Simulation summary

Task: estimate the r²SCAN result for a (11$\bar{2}$0)-oriented AgCu$_{2}$ surface (space group P$\bar{3}$m1) (5.4 Å thick film).
Answer: average nearest-neighbor distance 2.480 Å, slab thickness d between the centres of the outermost atoms 4.296 Å and minimum distance between any two atoms 2.399 Å

Q: What does HSE give for a (010)-oriented Cd$_{5}$STe$_{4}$ surface (space group Cm) (6.8 Å thick film)?
A: The average nearest-neighbor distance is 2.678 Å, the slab thickness d between the centres of the outermost atoms is 5.024 Å and the minimum distance between any two atoms is 2.476 Å.

Q: What does r²SCAN give for a (010)-oriented Bi$_{3}$TeSe$_{3}$ surface (space group P2$_{1}$/m) (8.1 Å thick film)?
A: The average nearest-neighbor distance is 2.741 Å, the slab thickness d between the centres of the outermost atoms is 6.948 Å and the minimum distance between any two atoms is 2.663 Å.

Task: estimate the r²SCAN result for a (100)-oriented Hf$_{4}$GeSi surface (space group I422) (9.8 Å thick film).
Answer: average nearest-neighbor distance 2.700 Å, slab thickness d between the centres of the outermost atoms 8.280 Å and minimum distance between any two atoms 2.613 Å

Q: What does r²SCAN give for a (100)-oriented BaAuIn$_{2}$Si surface (space group I4mm) (9.2 Å thick film)?
A: The average nearest-neighbor distance is 2.805 Å, the slab thickness d between the centres of the outermost atoms is 7.418 Å and the minimum distance between any two atoms is 2.448 Å.

Q: What does HSE06+D3 give for a nanosheet of InClBr$_{2}$ (space group P1) (layer number N = 1)?
A: The average nearest-neighbor distance is 2.613 Å, the vertical height h between the lowest and highest atoms is 3.166 Å, the cell parameter a is 6.639 Å and the lattice parameter b is 11.67 Å.

Q: What does HSE give for a (11$\bar{2}$0)-oriented BaZrO$_{3}$ surface (space group R$\bar{3}$c) (11.8 Å thick film)?
A: The average nearest-neighbor distance is 2.153 Å, the slab thickness d between the centres of the outermost atoms is 10.97 Å and the minimum distance between any two atoms is 1.912 Å.

Task: estimate the r²SCAN result for a (110)-oriented Mg$_{4}$Ag$_{5}$Bi surface (space group P4/mmm) (4.8 Å thick film).
Answer: average nearest-neighbor distance 2.798 Å, slab thickness d between the centres of the outermost atoms 3.325 Å and minimum distance between any two atoms 2.755 Å

Q: What does r²SCAN give for the (001) surface of Pd8Al (space group I4/mmm) (3.9 Å film)?
A: The average nearest-neighbor distance is 2.573 Å, the slab thickness d between the centres of the outermost atoms is 2.144 Å and the minimum distance between any two atoms is 2.517 Å.

Q: What does r²SCAN give for a (10$\bar{1}$0)-oriented ScV$_{2}$B$_{6}$ surface (space group P6/mmm) (18.1 Å thick film)?
A: The average nearest-neighbor distance is 1.922 Å, the slab thickness d between the centres of the outermost atoms is 16.71 Å and the minimum distance between any two atoms is 1.699 Å.

Task: estimate the r2SCAN+D3(BJ) result for a nanosheet of Bi$_{2}$Sb$_{4}$Se$_{3}$Te$_{6}$ (space group Cm) (layer number N = 1).
Answer: average nearest-neighbor distance 2.989 Å, vertical height h between the lowest and highest atoms 7.158 Å, cell parameter a 4.218 Å and lattice parameter b 21.95 Å

Task: estimate the r²SCAN result for a (100)-oriented Ba$_{2}$Sr$_{6}$Ca surface (space group C2/m) (12.6 Å thick film).
Answer: average nearest-neighbor distance 4.191 Å, slab thickness d between the centres of the outermost atoms 11.05 Å and minimum distance between any two atoms 4.101 Å